Calculated properties

| compound | case | method | remark | (+2/0) charge transition level above the VBM of In$_{0.5}$Ga$_{0.5}$As [eV] |
|---|---|---|---|---|
| V_As + F near the Al$_2$O$_3$/In$_{0.5}$Ga$_{0.5}$As(001) interface with cation termination | 7.9 Å into the In0.5Ga0.5As from interface 1, the upper cation-terminated (001) face of In0.5Ga0.5As against Al2O3 | r2SCAN | one site in one model; the same calculation in HSE06 missed its lab check | 0.05 |